At the DFT (r2SCAN) level, lanthanum arsenate (I4_1/amd, tetragonal) (cell parameters taken from LaVO4) shows an average nearest-neighbor distance of 1.827 angstrom and a ⟨d_NN⟩ (As site, 4-fold coordination) of 1.695 angstrom.

At the DFT (r2SCAN) level, ilmenite-type ZnSnO3 (R-3) (-3% biaxial strain in the (0001) plane) shows a lowest optical phonon frequency at Γ (imaginary shown as negative) of 128.2 cm⁻¹, a mean high-frequency relative permittivity of 4.141, a mean long-wavelength refractive index of 2.035 and a signed birefringence (n_ε − n_ω) of -0.030.

At the SevenNet-l3i5 (machine-learned potential) level, CoRh2Pd (I-4m2, tetragonal) shows a lowest optical phonon frequency at Γ (imaginary shown as negative) of 85.91 cm⁻¹.

According to hybrid DFT (HSE06), CrCuTe4 (P2/m, monoclinic) has an average DOS within approximately ±0.2 eV of the Fermi level of 0.188 states/eV per atom, a near-E_F spin polarization of 23.74 % and a maximum spin magnetic moment on a single atom of 3.389 μ_B.

At the DFT (r2SCAN) level, Ca2MgSe3 (P-3m1, trigonal) shows an E_form of -2.02 eV atom⁻¹.

At the DFT (PBEsol) level, Cs4OBrI (I4mm, tetragonal) (remark: doubtful) shows a mean high-frequency relative permittivity of 3.022 and a mean long-wavelength refractive index of 1.738.

At the hybrid DFT (HSE06) level, La2Sc2AlN5 (R3m, rhombohedral) shows an E_form of -1.34 eV atom⁻¹.

According to HLE16, MgCd3Se2Te2 (Amm2, orthorhombic) has an effective mass of electrons of 0.19 m_e.

At the hybrid DFT (HSE06) level, VTi3C2Si2 (Pmm2, orthorhombic) shows a calculated bandgap energy of 0.00 eV.

At the DFT (PBEsol) level, TlKHgTe (F-43m) (remark: without LO-TO splitting) shows an ω_max(Γ) of 122 cm⁻¹.

At the DFT-LDA level, FeNi2Te4 (C2/m, monoclinic) (+1% biaxial strain parallel to (001)) shows an average DOS within approximately ±0.2 eV of the Fermi level of 0.846 states/eV per atom.

According to hybrid DFT (HSE06), MgCdZn2O4 (I-4m2, tetragonal) (+2% biaxial strain parallel to (001)) has a calculated bandgap energy of 1.98 eV.

According to vdW-DF2, K2CdBr2Cl2 (C2/m) has a B_0 of 19 GPa.

According to AM05, LiSrSb (P6_3/mmc, hexagonal) has a m_h* (harmonic average over directions) of 0.191 m_e.

According to r²SCAN+D3(BJ)-ATM, sodium hexachlorostannate(IV) (P-31m, trigonal) has an average volume per atom of 24.6 Å³ per atom.

At the DFT (PBEsol) level, Cd5In2S8 (I-4m2, tetragonal) (remark: doubtful) shows a static dielectric constant ε_0 of 10.2.

According to DFT (r2SCAN), Ag4Pt2GaGe (P-6m2, hexagonal) has an average DOS within approximately ±0.2 eV of the Fermi level of 0.410 states/eV per atom.

According to DFT (PBEsol), K2PBr5 (I4mm, tetragonal) has a m_h* (harmonic average over directions) of 2.185 m_e, a Hill shear modulus of 7.08 GPa, a polycrystalline Young's modulus (Hill) of 17.93 GPa, a single-crystal elastic constant C11 of 21.99 GPa and a single-crystal elastic constant C12 of 7.15 GPa.

According to DFT (r2SCAN), SrPb2F6 (Immm, orthorhombic) has a static dielectric constant ε_0 of 20.3.

At the DFT (r2SCAN) level, YNiRh (P-6m2) (on the lattice of YNiCu) (remark: doubtful: the average over energy may be far from the value at the Fermi level itself, and can even change the other way) shows an average DOS within approximately ±0.2 eV of the Fermi level of 0.390 states/eV per atom.

According to DFT (r2SCAN), corundum V2O3 (R-3c) (-1% biaxial strain in the (10-10) plane) (remark: doubtful) has a lowest optical phonon frequency at Γ (imaginary shown as negative) of 33.26 cm⁻¹.

According to DFT-LDA, Fe4CoSn (P4/mmm, tetragonal) has a net spin moment of 1.74 Bohr magnetons per atom.

According to r²SCAN+D3(BJ)-ATM, CaCuF6 (R-3, rhombohedral) has a net spin moment of 0.12 Bohr magnetons per atom.

At the DFT (r2SCAN) level, Hf2CrMn2Fe (C2/m, monoclinic) (remark: doubtful) shows an E_form of -0.15 eV atom⁻¹.

According to hybrid DFT (HSE06), AgTeF6 (Fm-3m, cubic) (+0.8% biaxial strain parallel to (111)) has an average volume per atom of 20.9 Å³ per atom.

At the DFT (r2SCAN) level, KYTe2 (P-3m1, trigonal) shows an average volume per atom of 36.2 Å³ per atom.

According to PET-OMat-S (machine-learned potential), Al4AsSb3 (Pmm2, orthorhombic) (remark: without LO-TO splitting) has an ω_max(Γ) of 340 cm⁻¹.

According to rev-vdW-DF2, Sc4Rh4TeS3 (P-43m) (remark: doubtful: it includes the strain energy of another functional's geometry) has a mixing energy relative to ScRhTe and ScRhS in the F-43m structure of 43.87 meV atom⁻¹.

At the r²SCAN+D3(BJ) level, HfZr2S6 (R-3) shows a lowest optical phonon frequency at Γ (imaginary shown as negative) of 62.10 cm⁻¹.

According to HISS, TaRhPtPd (I-4m2, tetragonal) has an average DOS within approximately ±0.2 eV of the Fermi level of 0.364 states/eV per atom and an average band velocity magnitude at E_F of 6.238 10⁵ m/s.

According to DFT (PBEsol), K2MgSnTe4 (I-42m, tetragonal) has a lowest optical phonon frequency at Γ (imaginary shown as negative) of 46.98 cm⁻¹.

According to hybrid DFT (HSE06), Rb2In2PbSn (P4mm, tetragonal) has a calculated bandgap energy of 0.00 eV.